Simulation summary

Task: estimate the r²SCAN on HSE06 geometries result for Mo on Al's site in wurtzite AlN [P63mc] (charge -1, spin 2, about C1 symmetry, nucleus: Al with 4 N at 1.86 to 1.91 Å, 3.17 Å from the atom with the most spin) (remark: the sign means little, as η is near 1).
Answer: ²⁷Al quadrupolar coupling constant -3.40 MHz